Calculated properties

(001) Zr2NiCu surface in P2_1/m, no. 11, 5.9 Å thick film by LDA → average DOS within approximately ±0.2 eV of the Fermi level 1.158 states/eV per atom